DFT results

* gaseous W(OH)3⁻, anion of: trihydroxotungsten: ωB97M-V//ωB97X-D3(BJ) ground-state spin multiplicity 3
* gaseous P(OMe)⁺, cation of: methoxophosphorus: ωB97M-V//ωB97X-D3(BJ) ground-state spin multiplicity 2
* gaseous HfS⁻, anion of: hafnium monosulfide: ωB97M-V//ωB97X-D3(BJ) ground-state spin multiplicity 2
* gaseous SiBrI, name: bromoiodosilylene: ωB97M-V//ωB97X-D3(BJ) ground-state spin multiplicity 1
* gaseous Cu(CH3O)(acac), acac: acetylacetonate: ωB97M-V//ωB97X-D3(BJ) ground-state spin multiplicity 2
* gaseous Zr(NMe2): ωB97M-V//PBE0-D3(BJ) (remark: a ground state's spin is unsure) ground-state spin multiplicity 2
* gaseous Ru(dmae)⁺, cation of: (2-dimethylaminoethoxo)ruthenium: ωB97M-V//ωB97X-D3(BJ) ground-state spin multiplicity 3
* gaseous RuH2F2, name: difluorodihydridoruthenium: ωB97M-V//ωB97X-D3(BJ) ground-state spin multiplicity 3
* gaseous W(NMe2)5: ωB97M-V//PBE0-D3(BJ) ground-state spin multiplicity 2
* gaseous Co(SiH3)(CO)2⁺, rearranged, cation of: dicarbonyl(silyl)cobalt: ωB97M-V//ωB97X-D3(BJ) ground-state spin multiplicity 2
* gaseous MoO2Br: ωB97M-V//ωB97X-D3(BJ) ground-state spin multiplicity 2
* gaseous MoO2Cl: ωB97M-V//ωB97X-D3(BJ) ground-state spin multiplicity 2